First-principles data

In3Ga2P3Bi2 [R3m] was studied in HSE, where its formation energy equals -0.13 eV/atom.
monoclinic LaYTl2S4 [No. 10] was studied in r²SCAN, where its electron effective mass equals 1.46 m_e.